Simulation summary

C4LiN4Tl (P-43m) was studied in r²SCAN, where its me* equals 3.09 m_0.